Computed values

compound & functional & result \\
\hline
2D heterostructure ZrSeS/Mo$_{0.5}$W$_{0.5}$S$_{2}$ & r2SCAN+rVV10 with HSE06 band edges & barrier height for electrons going from Mo$_{0.5}$W$_{0.5}$S$_{2}$ to ZrSeS -0.823 eV \\
2D heterostructure CH/PtSeTe & r2SCAN+rVV10 with HSE06 band edges & barrier height for electrons going from PtSeTe to CH 2.58 eV \\
2D heterostructure MoSeTe/MoTe$_{2}$ & r2SCAN+rVV10 with HSE06 band edges & barrier height for electrons going from MoTe$_{2}$ to MoSeTe 0.277 eV \\
2D heterostructure Bi$_{2}$Te$_{3}$/WS$_{2}$ & r2SCAN+rVV10 with HSE06 band edges & barrier height for electrons going from WS$_{2}$ to Bi$_{2}$Te$_{3}$ -1.22 eV \\
2D heterostructure PtSTe/In2Se3-tet & r2SCAN+rVV10 with HSE06 band edges & barrier height for electrons going from In$_{2}$Se$_{3}$-tet to PtSTe 0.222 eV \\
2D heterostructure CaFI/MoSi$_{2}$N$_{4}$ & r2SCAN+rVV10 with HSE06 band edges & barrier height for electrons going from MoSi$_{2}$N$_{4}$ to CaFI 1.77 eV \\
Mg(OH)2 on ZrNI & r2SCAN+rVV10 with HSE06 band edges & barrier height for electrons going from ZrNI to Mg(OH)$_{2}$ 3.27 eV \\
PtSTe on Mo0.75W0.25S2 & r2SCAN+rVV10 with HSE06 band edges & barrier height for electrons going from Mo$_{0.75}$W$_{0.25}$S$_{2}$ to PtSTe 0.257 eV \\
2D heterostructure ZrSeS/MoTeSe & r2SCAN+rVV10 with HSE06 band edges & barrier height for electrons going from MoTeSe to ZrSeS -0.657 eV \\
2D heterostructure ScOBr/WSTe & r2SCAN+rVV10 with HSE06 band edges & barrier height for electrons going from WSTe to ScOBr -0.344 eV \\
2D heterostructure PtO$_{2}$/In2Se3-oct & r2SCAN+rVV10 with HSE06 band edges & barrier height for electrons going from In$_{2}$Se$_{3}$-oct to PtO$_{2}$ 0.724 eV \\
LaOCl on MoSTe & r2SCAN+rVV10 with HSE06 band edges & barrier height for electrons going from MoSTe to LaOCl 1.08 eV \\